GGA-PBE run on SnGe5 (C2/m), (110) surface, 7.9 Å film, hydrogen-capped finished: surface energy γ relative to the bulk crystal and gas-phase H2 = 0.434 J m⁻²
GGA-PBE run on D022 NbAl3 (I4/mmm) finished: density of states N(E) averaged over approximately E_F ± 0.4 eV = 0.154 states/eV per atom
MACE-MPA-0 (machine-learned potential) run on AlAs (110), 8.0 Å film finished: surface energy per unit area = 0.65 J m⁻²
r²SCAN run on monoclinic ordered Ga0.2Al0.8As (010) (Cm, #8), 6.0 Å film finished: surface energy per unit area = 0.88 J m⁻²